DFT results

Sr2CaMgSn2 in Pmc21
functional: HSE06 hybrid DFT
formation enthalpy: -0.68 eV/atom

trigonal LaTlOSe in No. 164
functional: r2SCAN meta-GGA
formation enthalpy: -2.28 eV/atom

hexagonal BeUSi in No. 194
functional: r2SCAN meta-GGA
formation enthalpy: -0.37 eV/atom

monoclinic HgCuRb2Cl6 in No. 15
functional: r2SCAN+rVV10
formation enthalpy: -1.42 eV/atom

hexagonal PdYSb in No. 186
functional: GGA-PBE
formation enthalpy: -1.10 eV/atom

triclinic Si3H10O3 in No. 1
functional: r2SCAN+D4
formation enthalpy: -0.72 eV/atom

hexagonal Be3NiNb2 in No. 194
functional: r2SCAN meta-GGA
formation enthalpy: -0.27 eV/atom

monoclinic CoLi4TeO6 in No. 5
functional: r2SCAN+U
formation enthalpy: -1.88 eV/atom

hexagonal CuScSi in No. 186
functional: r2SCAN meta-GGA
formation enthalpy: -0.70 eV/atom

cubic calcium hexafluorozirconate in No. 225
functional: GGA-PBE
formation enthalpy: -3.85 eV/atom

monoclinic CoK2Br4 in No. 11
functional: r2SCAN+rVV10
formation enthalpy: -1.41 eV/atom

orthorhombic vanadium(II) fluoride in No. 18
functional: r2SCAN+U+rVV10
formation enthalpy: -2.98 eV/atom

BaMg2HgCd in I4mm
functional: r2SCAN meta-GGA
formation enthalpy: -0.32 eV/atom

NaZnP in P4/nmm
functional: r2SCAN+rVV10
formation enthalpy: -0.52 eV/atom

monoclinic Cr2YK3O6 in No. 12
functional: r2SCAN+U
formation enthalpy: -2.40 eV/atom

tetragonal Ga2Eu3O7 in No. 139
functional: r2SCAN meta-GGA
formation enthalpy: -2.75 eV/atom

CsPF6 in R-3m
functional: r2SCAN+rVV10
formation enthalpy: -3.08 eV/atom
lab value: CsPF6 (Fm-3m): formation enthalpy = -2379 kJ/mol, or -3.082 eV/atom (298 K)

hexagonal Al3Zr3C5 in No. 187
functional: GGA-PBEsol
formation enthalpy: -0.57 eV/atom

monoclinic FeRb3S3 in No. 14
functional: r2SCAN+rVV10
formation enthalpy: -1.19 eV/atom

hexagonal AlPt2NaO6 in No. 193
functional: r2SCAN meta-GGA
formation enthalpy: -1.48 eV/atom

orthorhombic Hg3Na5 in No. 65
functional: GGA-PBE
formation enthalpy: -0.20 eV/atom

Mn3Nb6O11 in P-3m1
functional: r2SCAN+U
formation enthalpy: -2.46 eV/atom

monoclinic zirconium nitride iodide in No. 11
functional: r2SCAN+D3
formation enthalpy: -1.64 eV/atom

Ge3SiI6 in P3m1
functional: r2SCAN+rVV10
formation enthalpy: -0.24 eV/atom

monoclinic MnFr3O4 in No. 11
functional: r2SCAN+U
formation enthalpy: -1.72 eV/atom

hexagonal MoKrCl3 in No. 194
functional: HSE06 hybrid DFT
formation enthalpy: -0.93 eV/atom

trigonal Mg2SrN2 in No. 164
functional: HSE06 hybrid DFT
formation enthalpy: -0.71 eV/atom

orthorhombic SnMnLiO4 in No. 74
functional: GGA-PBE
formation enthalpy: -1.73 eV/atom

orthorhombic BeCs2S2 in No. 72
functional: HSEsol
formation enthalpy: -1.25 eV/atom

LaThPS3 in Pc
functional: r2SCAN meta-GGA
formation enthalpy: -1.97 eV/atom

trigonal ZrSc2P2 in No. 164
functional: rev-vdW-DF2
formation enthalpy: -1.23 eV/atom

Rb2FeF4 in I4/mmm
functional: GGA-PBEsol
formation enthalpy: -2.39 eV/atom